DFT results

initially bare Ru(10-10), after adsorbing 6.5 S per nm², 0.92 nm² cell by r2SCAN+rVV10 (remark: from a provisional projection; r2SCAN+rVV10's magnetism here may be an artefact) => mean ICOHP of the intact back bonds to Ru before the modification (surface Ru bonded to 1 S of the added atoms) -1.59 eV, mean ICOHP of the intact back bonds to Ru after the modification (surface Ru bonded to 1 S of the added atoms) -1.48 eV